Calculated properties

Compound & Symmetry & Case & Method & Result & experiment \\
\hline
As2TeS2 & C2 & - & r²SCAN+rVV10 & crystallographic density D$_x$ 4.29 g cm⁻³; energy relative to competing phases 22 meV/atom; cohesive energy 3.06 eV per atom & - \\
zirconium(IV) carbonate (Zr(CO$_3$)$_2$) & P4$_2$/nmc, No. 137 & - & r²SCAN+rVV10 & crystallographic density D$_x$ 3.10 g cm⁻³; energy relative to competing phases 110 meV/atom; cohesive energy 6.36 eV per atom & - \\
copper zirconium nitride CuZr$_2$N$_3$ & P2$_1$/m, No. 11 & - & r2SCAN & crystallographic density D$_x$ 6.43 g cm⁻³; energy relative to competing phases 112 meV/atom; cohesive energy 6.23 eV per atom & - \\
magnesium scandium oxide MgSc$_2$O$_4$ & P4$_1$22, No. 91 & - & r²SCAN+U & crystallographic density D$_x$ 3.55 g cm⁻³ & - \\
bismuth zirconium oxide Bi$_2$ZrO$_5$ & P2$_1$/c, No. 14 & - & r²SCAN+rVV10 & crystallographic density D$_x$ 8.44 g cm⁻³; energy relative to competing phases 69 meV/atom; cohesive energy 5.36 eV per atom & - \\
zirconium ruthenium phosphide ZrRuP$_2$ & Cm, No. 8 & - & r²SCAN+rVV10 & crystallographic density D$_x$ 6.44 g cm⁻³; energy relative to competing phases 238 meV/atom; cohesive energy 5.82 eV per atom; N(E$_F$) 0.44 per eV per atom & - \\
ZnAl2SiN4 & Cmc21 & no spin & r2SCAN & crystallographic density D$_x$ 4.09 g cm⁻³; cohesive energy 5.33 eV per atom & - \\
SbS$_2$ & C2/m, No. 12 & non-spin-polarized & r²SCAN+rVV10 & crystallographic density D$_x$ 4.08 g cm⁻³; cohesive energy 3.21 eV per atom & - \\
CoMnFeCrN$_4$ & I$\bar{4}$, No. 82 & - & r2SCAN & crystallographic density D$_x$ 5.43 g cm⁻³; energy relative to competing phases 74 meV/atom; cohesive energy 4.76 eV per atom; N(E$_F$) 0.32 per eV per atom & - \\
Co$_2$FeSbO$_6$ & R3, No. 146 & - & r²SCAN+U & crystallographic density D$_x$ 6.02 g cm⁻³; energy relative to competing phases 29 meV/atom & - \\
bismuth iron oxide Bi$_2$Fe$_2$O$_5$ & Pna2$_1$, No. 33 & - & r²SCAN+U+rVV10 & crystallographic density D$_x$ 8.06 g cm⁻³; energy relative to competing phases 126 meV/atom & - \\
silver iridium tungsten oxide Ag$_2$IrWO$_6$ & Cmmm, No. 65 & - & r2SCAN & crystallographic density D$_x$ 9.17 g cm⁻³; energy relative to competing phases 135 meV/atom; cohesive energy 4.92 eV per atom; N(E$_F$) 0.15 per eV per atom & - \\
Bi2Ni2O5 & P21/c & - & r²SCAN+U+rVV10 & crystallographic density D$_x$ 8.56 g cm⁻³; energy relative to competing phases 96 meV/atom & - \\
yttrium scandium zirconium phosphide Y$_2$Sc$_2$ZrP$_3$ & P2$_1$/m, No. 11 & - & r2SCAN & crystallographic density D$_x$ 4.64 g cm⁻³; energy relative to competing phases 74 meV/atom; cohesive energy 5.33 eV per atom; N(E$_F$) 0.58 per eV per atom & - \\
potassium gallium aluminum sulfide K$_2$GaAlS$_4$ & I$\bar{4}$, No. 82 & - & r2SCAN & crystallographic density D$_x$ 2.51 g cm⁻³; energy relative to competing phases 55 meV/atom; cohesive energy 3.83 eV per atom & - \\
cobalt(II) oxide (CoO) & Cccm, No. 66 & - & HSE06 & crystallographic density D$_x$ 5.63 g cm⁻³; energy relative to competing phases 240 meV/atom & CoO (rock salt, Fm-3m): density = 6.438 g/cm³ (299 K, X-ray density) \\
SnGe$_2$O$_5$ & P$\bar{1}$, No. 2 & - & r²SCAN+rVV10 & crystallographic density D$_x$ 6.15 g cm⁻³; energy relative to competing phases 48 meV/atom; cohesive energy 4.98 eV per atom & - \\
palladium telluride Pd$_3$Te$_2$ & R32, No. 155 & - & r2SCAN & crystallographic density D$_x$ 8.86 g cm⁻³; energy relative to competing phases -65 meV/atom; cohesive energy 3.77 eV per atom; N(E$_F$) 0.34 per eV per atom & Pd3Te2 (Rh3Te2 type, Cmcm): density = 9.87 g/cm³ (X-ray density, X-ray diffraction) \\
cesium osmium oxide Cs$_9$Os$_4$O$_{21}$ & P1, No. 1 & - & r2SCAN & crystallographic density D$_x$ 4.84 g cm⁻³; energy relative to competing phases 59 meV/atom; cohesive energy 4.30 eV per atom & - \\
zirconium tungsten boride ZrW$_2$B$_4$ & Immm, No. 71 & - & r2SCAN & crystallographic density D$_x$ 11.63 g cm⁻³; energy relative to competing phases 55 meV/atom; cohesive energy 7.23 eV per atom; N(E$_F$) 0.28 per eV per atom & - \\
indium chromium oxide In$_2$CrO$_3$ & Pm, No. 6 & - & r²SCAN+U & crystallographic density D$_x$ 6.34 g cm⁻³; N(E$_F$) 0.055 per eV per atom & - \\
rubidium cobalt ruthenium oxide RbCo$_3$Ru$_4$O$_{12}$ & Im$\bar{3}$, No. 204 & - & r2SCAN & crystallographic density D$_x$ 6.90 g cm⁻³; energy relative to competing phases 90 meV/atom; cohesive energy 4.91 eV per atom; N(E$_F$) 0.18 per eV per atom & - \\
strontium scandium arsenide Sr$_3$ScAs$_3$ & Pnma, No. 62 & - & r2SCAN & crystallographic density D$_x$ 4.22 g cm⁻³; cohesive energy 4.02 eV per atom & - \\
Pt-Ga-Al compound PtGaAl & R$\bar{3}$m, No. 166 & - & r2SCAN & crystallographic density D$_x$ 9.37 g cm⁻³; energy relative to competing phases 14 meV/atom; cohesive energy 4.83 eV per atom; N(E$_F$) 0.36 per eV per atom & - \\
MnSb2Se5 & P21/c & - & r²SCAN+rVV10 & crystallographic density D$_x$ 5.81 g cm⁻³; energy relative to competing phases 30 meV/atom; cohesive energy 3.23 eV per atom; N(E$_F$) 0.16 per eV per atom & - \\
cobalt rhodium germanide CoRhGe & Cmcm, No. 63 & - & r2SCAN & crystallographic density D$_x$ 9.92 g cm⁻³; energy relative to competing phases 112 meV/atom; cohesive energy 4.94 eV per atom; N(E$_F$) 0.56 per eV per atom & - \\
Y2Cu3As4 & P4mm & - & r²SCAN+rVV10 & crystallographic density D$_x$ 6.93 g cm⁻³; energy relative to competing phases 102 meV/atom; cohesive energy 4.45 eV per atom; N(E$_F$) 0.11 per eV per atom & - \\
gadolinium oxide Gd$_4$O$_5$ & P4$_2$mc, No. 105 & - & r2SCAN & crystallographic density D$_x$ 7.40 g cm⁻³; energy relative to competing phases 72 meV/atom; cohesive energy 6.74 eV per atom & - \\
K$_4$Ba$_4$Ti$_3$SnRu$_4$O$_{24}$ & P$\bar{4}$3m, No. 215 & - & r2SCAN & crystallographic density D$_x$ 5.85 g cm⁻³; energy relative to competing phases 29 meV/atom; cohesive energy 5.33 eV per atom & - \\
zinc tin oxide Zn$_4$SnO$_5$ & Pca2$_1$, No. 29 & - & r²SCAN+rVV10 & crystallographic density D$_x$ 5.74 g cm⁻³; energy relative to competing phases 15 meV/atom; cohesive energy 4.05 eV per atom & - \\
gold iridium oxide AuIrO$_4$ & R$\bar{3}$, No. 148 & - & r2SCAN & crystallographic density D$_x$ 10.21 g cm⁻³; cohesive energy 4.04 eV per atom; N(E$_F$) 0.494 per eV per atom & - \\
nickel copper carbide Ni$_2$CuC$_2$ & P$\bar{3}$m1, No. 164 & - & r²SCAN+rVV10 & crystallographic density D$_x$ 6.55 g cm⁻³; energy relative to competing phases 118 meV/atom; cohesive energy 5.76 eV per atom; N(E$_F$) 0.55 per eV per atom & - \\